First-principles data

| compound | system | functional | remark | Gibbs energy change under standard-state conditions at 25 °C [kJ mol⁻¹] |
|---|---|---|---|---|
| the aqueous conversion of [Zn(C6H5O)(H2O)5]⁺ (octahedral, singlet, ligand bound by 1 phenolic O) to [Zn(C6H5O)(H2O)4]⁺ (trigonal bipyramidal, singlet, ligand bound by 1 phenolic O) | balanced by liquid water; ligand, in any protonation state: phenolate | LC-ωPBE-D3(BJ)/SMD//B3LYP-D4 with no outer waters | not checked against measurements | -3.6 |